Calculated properties

r2SCAN+rVV10 run on amorphous Si3N4 with 4.3 NH2/nm² and 4.3 NH/nm², band of the antisymmetric N-H stretch of hydrogen-bonded NH2 bonded to Si (one mode per cell) at the reacting site after the step N-H* + HfCl4 → N-HfCl3* + HCl, 1.2 nm² cell (remark: such values missed their lab check in r2SCAN+rVV10; one small patch, and a learned potential made the glass; the product may have lower forms; rough for a hydrogen-bonded group) finished: anharmonic wavenumber (Morse estimate) = 3458 cm-1